Crystal  System  Theory  Remark  Change in the pre-reaction adsorption energy on including ZPE [eV]
hydroxylated α-Al2O3 substrate, (0001) face, bridging OH site density 15.3 nm⁻²  reaction O-H* + Mn(iPr-amd)2 → O-Mn(iPr-amd)* + HiPr-amd (first ligand exchange; iPr-amd = N,N'-diisopropylacetamidinato), surface supercell of 1.37 nm²  r2SCAN+rVV10  a bond of the adsorbed molecule has already changed  -0.04